Task: estimate the PET-MAD-S 1.6 (machine-learned potential) result for TiHf7N4 in Imm2 (remark: doubtful: the cell and its end members may not have kept one structure).
Answer: ΔE_mix vs. P42/mnm Ti2N and P42/mnm Hf2N 18.51 meV atom⁻¹